{"compound": "GaP (gallium phosphide)", "system": "As_i center, charge state -1", "method": "HSE06", "remark": "from a small supercell, whose images affect the defect strongly", "d_NN(As–P) [Å]": 2.26, "spring constant for stretching between arsenic and the closest phosphorus atom [eV/Å²]": 11.0, "d_NN(As–Ga) [Å]": 2.32, "spring constant for stretching between arsenic and the closest gallium atom [eV/Å²]": 10.2, "distance between As and its 2nd closest neighboring Ga atom [Å]": 2.38, "k_stretch(As–Ga) for the 2nd closest Ga atom to As [eV/Å²]": 8.2}